Calculated properties

r2SCAN meta-GGA predicts that Pd$_{2}$Au$_{8}$Ag [C2/m, #12] has a near-Fermi-level density of states (DOS, window half-width ≈ 0.4 eV) of 0.304 states/eV per atom.
vdW-DF-cx gives the neutral point defect Va$_{Si}$ (next to 8 Mo and 2 Si) in TaVMo$_{8}$Si$_{6}$ [C2, #5] (32 atoms/cell) a near-Fermi-level density of states (DOS, window half-width ≈ 0.4 eV) of 0.668 states/eV per atom.
HSE06 hybrid DFT predicts that Al$_{4}$HfZr$_{2}$C$_{6}$ [R$\bar{3}$m, #166] has a near-Fermi-level density of states (DOS, window half-width ≈ 0.4 eV) of 0.117 states/eV per atom.
r2SCAN+D3(BJ) predicts that the point defect Ti$_{V}$ in V$_{2}$NbMoS$_{8}$ [Imm2, #44] (1 of 4 replaced) has a near-Fermi-level density of states (DOS, window half-width ≈ 0.4 eV) of 0.413 states/eV per atom, a spin polarization near E$_{F}$ of 29.10 %, a total spin moment per cell of 3.143 μ_B and a largest on-site spin moment of 1.066 μ_B.
DFT (PBEsol) predicts that a neutral Rh vacancy in Mo2IrRh [Pmm2] (32-atom cell) has a near-Fermi-level density of states (DOS, window half-width ≈ 0.4 eV) of 0.797 states/eV per atom.
r2SCAN meta-GGA gives Fe$_{5}$Co$_{3}$Pd$_{2}$ [C2/m, #12] a near-Fermi-level density of states (DOS, window half-width ≈ 0.4 eV) of 0.544 states/eV per atom, a spin polarization near E$_{F}$ of -54.88 % and a largest on-site spin moment of 3.103 μ_B.
r2SCAN meta-GGA predicts that Y2Pd3RhGe4 [C222] has a near-Fermi-level density of states (DOS, window half-width ≈ 0.4 eV) of 0.478 states/eV per atom.
r2SCAN+rVV10 predicts that the neutral point defect V$_{Pd}$ (10-fold site) in Pd$_{7}$ZnAs$_{2}$Te$_{2}$ [I4/mmm, #139] (24 atoms/cell) has a near-Fermi-level density of states (DOS, window half-width ≈ 0.4 eV) of 0.412 states/eV per atom.
HSE06 hybrid DFT gives Nb$_{2}$Cr$_{3}$C$_{2}$ [C2/m, #12] a near-Fermi-level density of states (DOS, window half-width ≈ 0.4 eV) of 0.376 states/eV per atom.
MS1 gives the point defect Hf$_{Sc}$ in ScTaAl$_{4}$ [F$\bar{4}$3m, #216] (1 of 4 replaced) a near-Fermi-level density of states (DOS, window half-width ≈ 0.4 eV) of 0.320 states/eV per atom.
TPSS gives NiSi2 [Fm-3m] a near-Fermi-level density of states (DOS, window half-width ≈ 0.4 eV) of 0.301 states/eV per atom.
AM05 predicts that Zr$_{4}$RhGe [I422, #97] has a near-Fermi-level density of states (DOS, window half-width ≈ 0.4 eV) of 1.028 states/eV per atom.
r2SCAN meta-GGA predicts that the neutral point defect V$_{Ni}$ in Sc$_{2}$NiAl [Pmm2, #25] (32 atoms/cell) has a near-Fermi-level density of states (DOS, window half-width ≈ 0.4 eV) of 0.596 states/eV per atom.
HSE06 hybrid DFT predicts that the point defect Cl$_{Se}$ in Sc$_{5}$SeS$_{4}$ [R$\bar{3}$m, #166] (1 of 4 replaced) has a near-Fermi-level density of states (DOS, window half-width ≈ 0.4 eV) of 0.432 states/eV per atom.
HSE12s predicts that the neutral point defect Ag$_{In}$ (5-fold site) in Ba$_{2}$AgIn$_{3}$Sn$_{4}$ [P$\bar{4}$m2, #115] (30 atoms/cell) has a near-Fermi-level density of states (DOS, window half-width ≈ 0.4 eV) of 0.299 states/eV per atom.
r2SCAN meta-GGA predicts that a neutral P interstitial in Y8ZnP3Te4 [R-3m] (32-atom cell) has a near-Fermi-level density of states (DOS, window half-width ≈ 0.4 eV) of 0.395 states/eV per atom.
DFT (PBEsol) predicts that Cs2RbKCd4Sb2As2 [P1] has a near-Fermi-level density of states (DOS, window half-width ≈ 0.4 eV) of 0.090 states/eV per atom and an alloy formation enthalpy from the P1 parent compounds CsRbCd$_{2}$SbAs and CsKCd$_{2}$SbAs of -0.361 meV/atom.
DFT (PBEsol) gives Ti9AlGa5 [Cm] a near-Fermi-level density of states (DOS, window half-width ≈ 0.4 eV) of 0.916 states/eV per atom, a spin polarization near E$_{F}$ of -1.93 %, a largest on-site spin moment of 0.346 μ_B and an alloy formation enthalpy from the R$\bar{3}$m parent compounds Ti$_{3}$Al$_{2}$ and Ti$_{3}$Ga$_{2}$ of -0.369 meV/atom.
HSE06 hybrid DFT predicts that Ta13Mo3 [Amm2] has a near-Fermi-level density of states (DOS, window half-width ≈ 0.4 eV) of 0.926 states/eV per atom.
r2SCAN+SOC gives the point defect Ga$_{Si}$ in Cu$_{7}$Si [Fm$\bar{3}$m, #225] (1 of 4 replaced) a near-Fermi-level density of states (DOS, window half-width ≈ 0.4 eV) of 0.271 states/eV per atom.
HISS gives the point defect Zn$_{Mg}$ (site 3 of 3) in Mg$_{5}$In [C2/m, #12] (1 of 45 replaced) (remark: doubtful) a near-Fermi-level density of states (DOS, window half-width ≈ 0.4 eV) of 0.322 states/eV per atom.
r2SCAN meta-GGA gives a neutral Au interstitial in Ca2AuZn4Si3 [P-4m2] (30-atom cell) a near-Fermi-level density of states (DOS, window half-width ≈ 0.4 eV) of 0.212 states/eV per atom.
DFT-LDA gives Zr$_{6}$RuTeSe [P$\bar{6}$, #174] a near-Fermi-level density of states (DOS, window half-width ≈ 0.4 eV) of 0.801 states/eV per atom and an alloy formation enthalpy from the P$\bar{6}$2m parent compounds Zr$_{6}$RuTe$_{2}$ and Zr$_{6}$RuSe$_{2}$ of -0.775 meV/atom.
r2SCAN meta-GGA predicts that the point defect Mo$_{Ta}$ in MgTiTa [P4/nmm, #129] (1 of 8 replaced) has a near-Fermi-level density of states (DOS, window half-width ≈ 0.4 eV) of 0.886 states/eV per atom.
r2SCAN meta-GGA predicts that UNi$_{2}$P$_{2}$ [I4/mmm, #139] has a near-Fermi-level density of states (DOS, window half-width ≈ 0.4 eV) of 0.773 states/eV per atom, a spin polarization near E$_{F}$ of 35.79 % and a largest on-site spin moment of 2.155 μ_B.
HSEsol gives the point defect P$_{Cu}$ in Ba$_{2}$CuO$_{3}$ [Immm, #71] (with 20% phosphorus) (remark: doubtful: the average over energy may be far from the value at the Fermi level itself, and can even change the other way) a near-Fermi-level density of states (DOS, window half-width ≈ 0.4 eV) of 0.094 states/eV per atom.
rVV10 predicts that the point defect Sc$_{V}$ in 1T-vanadium diselenide (1 of 9 replaced) has a near-Fermi-level density of states (DOS, window half-width ≈ 0.4 eV) of 0.668 states/eV per atom, a spin polarization near E$_{F}$ of 46.64 %, a total spin moment per cell of 7.404 μ_B and a largest on-site spin moment of 1.049 μ_B.
DFT (PBEsol) predicts that Ge substituting for Sn (site 3 of 6) in AuCuSn2 [P1] (1 in 12) has a near-Fermi-level density of states (DOS, window half-width ≈ 0.4 eV) of 0.369 states/eV per atom.
r2SCAN meta-GGA predicts that a neutral N interstitial in Pd3Ni3Ge2Si [P31m] (27-atom cell) has a near-Fermi-level density of states (DOS, window half-width ≈ 0.4 eV) of 0.315 states/eV per atom.
BEEF-vdW predicts that Bi substituting for Ti in Ti3Ni4 [R-3] (1 in 12) (remark: doubtful: the cells may differ in a second way, such as a distortion that only some of them made, so their differences needn't come from the stated change) has a near-Fermi-level density of states (DOS, window half-width ≈ 0.4 eV) of 0.796 states/eV per atom.
r2SCAN meta-GGA predicts that BaCa2Au2 [Cmc21] has a near-Fermi-level density of states (DOS, window half-width ≈ 0.4 eV) of 0.683 states/eV per atom.
r2SCAN+SOC predicts that the neutral point defect V$_{Ga}$ in Hf$_{4}$ZnGaN$_{2}$ [P$\bar{6}$m2, #187] (32 atoms/cell) has a near-Fermi-level density of states (DOS, window half-width ≈ 0.4 eV) of 0.398 states/eV per atom.